Within HSE06-D3//r2SCAN+rVV10, HfCl4 adsorbed on zinc-blende ZnS(110), with one H2S for each top Zn, a third of them split into SH and H (coverage 0.82 per nm², reacted: HfSH2Cl4 (with H2S from the surface, on S and Zn)) (remark: not checked against measurements; other products may be lower) is found to have a reactive adsorption energy from the gas (negative if exothermic) of -1.38 eV.
A Ga atom (neighbours O at 1.84, 1.88, 1.90 and 2.08 Å; nearest metal Ga at 2.85 Å; 2.0 Å from the defect) at an O vacancy (charge +1; the missing O was bonded to 1 In and 2 Ga; nearest metals Ga at 1.7 Å, Ga at 2.0 Å, In at 2.3 Å, In at 3.5 Å and In at 3.5 Å) in amorphous In-Ga oxide (In:Ga = 1:1) was studied in r²SCAN (remark: not checked against measurements; a learned potential made the glass; this method's Ga and In couplings were 30 to 70% too small in two measured radicals; the isotropic part lacks core polarization; this form is never the stable one in HSE06), where its Ga-69 isotropic HFCC equals 775 MHz, its ⁶⁹Ga hyperfine tensor principal component with the smallest absolute value equals 740 MHz, its principal ⁶⁹Ga HFCC (middle in magnitude) equals 743 MHz and its ⁶⁹Ga hyperfine coupling A<sub>zz</sub> (largest-magnitude principal value) equals 842 MHz.
a wurtzite AlN(0001) capacitor with short-circuited Ir(001) electrodes (8 cation layers, fcc iridium pseudomorphic to the film, single ferroelectric domain, abrupt junctions) was studied in r2SCAN+rVV10 (remark: not checked against measurements), where its normalized out-of-plane polarization P/P<sub>bulk</sub> in the middle of the film equals 101 %.
An O atom (bonded to 1 In, 1 Ga and 1 Zn; to 1 In, 1 Ga and 2 Zn without the defect; 3.53 Å from the defect) at interstitial H (charge +1; as a hydroxyl; nearest metals Ga at 2.5 Å, Zn at 2.5 Å, Zn at 2.5 Å, Zn at 2.6 Å and Zn at 2.9 Å) in amorphous In-Ga-Zn oxide (In:Ga:Zn = 1:1:4) was studied in r²SCAN (remark: not checked against measurements; a learned potential made the glass; without the cell's charged background, about 0.2 eV higher per unit of positive charge; with the core hole its sign may differ), where its O 1s binding energy shift in the initial-state approximation, relative to the O mean in the pristine film equals -0.01 eV and its initial-state oxygen 1s core-electron binding energy minus that of the same atom without the defect equals 0.05 eV.